Tl2AlH5 [P4/mmm] | WC | directional harmonic mean hole mass ⟨1/mh*⟩⁻¹: 0.368 m0
monoclinic GeO₃Ti [P2₁/m, No. 11] | r2SCAN+rVV10 (remark: doubtful) | directional harmonic mean hole mass ⟨1/mh*⟩⁻¹: 1.449 m0
triclinic AgBr₅INa₂Y [P1, No. 1] | HSE06 (remark: doubtful) | directional harmonic mean hole mass ⟨1/mh*⟩⁻¹: 1.077 m0
monoclinic LuN₃W [Pm, No. 6] | AM05 | directional harmonic mean hole mass ⟨1/mh*⟩⁻¹: 0.355 m0
monoclinic AuPS₂ [Pm, No. 6] | BEEF-vdW (remark: doubtful) | directional harmonic mean hole mass ⟨1/mh*⟩⁻¹: 0.955 m0
cubic F₆ScY [Fm3̄m, No. 225] | HSE06 (remark: doubtful) | directional harmonic mean hole mass ⟨1/mh*⟩⁻¹: 3.925 m0
trigonal AsBaO₆V [P312, No. 149] | r2SCAN+D3(BJ) | directional harmonic mean hole mass ⟨1/mh*⟩⁻¹: 2.035 m0
rhombohedral ordered AlP₀.₂Sb₀.₈ [R3m, No. 160] | r2SCAN+SOC | directional harmonic mean hole mass ⟨1/mh*⟩⁻¹: 0.206 m0
Ca3Cd2Se4Te [Cm] | r2SCAN (remark: doubtful) | directional harmonic mean hole mass ⟨1/mh*⟩⁻¹: 1.610 m0
NaSnI3 [Cmc21] | LDA | directional harmonic mean hole mass ⟨1/mh*⟩⁻¹: 0.813 m0
monoclinic Br₃Cl₃Rb₂Te [Cm, No. 8] | r2SCAN+D3(BJ)-ATM | directional harmonic mean hole mass ⟨1/mh*⟩⁻¹: 1.503 m0
trigonal Ag₂BaSeTe [P3m1, No. 156] | r2SCAN | directional harmonic mean hole mass ⟨1/mh*⟩⁻¹: 0.299 m0
MgBe2Zn2Te5 [R3m] | PBEsol | directional harmonic mean hole mass ⟨1/mh*⟩⁻¹: 0.271 m0 | GH: 22.99 GPa | Hill-averaged Young's modulus: 59.76 GPa | c11: 83.98 GPa | c12: 31.29 GPa
orthorhombic NbO₁₀TaV₂ [Amm2, No. 38] | LDA+U | directional harmonic mean hole mass ⟨1/mh*⟩⁻¹: 1.666 m0
orthorhombic Na₂S₃Si [Cmc2₁, No. 36] | r2SCAN+D3(BJ)-ATM | directional harmonic mean hole mass ⟨1/mh*⟩⁻¹: 1.263 m0
Li3NbSe3Te [R3m] | MGGAC (remark: doubtful) | directional harmonic mean hole mass ⟨1/mh*⟩⁻¹: 1.690 m0